orthorhombic GaInAsSb in Pmn2_1, neutral missing Ga atom, 32-atom host supercell, chemical potentials taken from the elemental phases by r2SCAN -> defect formation energy 2.9 eV
hexagonal Nb2Ta3N5 in P-6m2, neutral Ta-on-Nb antisite, 40-atom host supercell, chemical potentials taken from the elemental phases by vdW-DF (remark: doubtful: it includes the strain energy of another functional's geometry) -> defect formation energy 0.0 eV
Sr2Pd3InSn4 in P-4m2, neutral Sn vacancy (site 1 of 3), 30-atom cell, from the pure elements by r2SCAN -> defect formation energy 1.7 eV
rhombohedral HgK2Cs2As2 in R-3m, neutral missing Hg atom, 28-atom host supercell, chemical potentials taken from the elemental phases by HSE06 (remark: doubtful: it includes the strain energy of another functional's geometry) -> defect formation energy 1.8 eV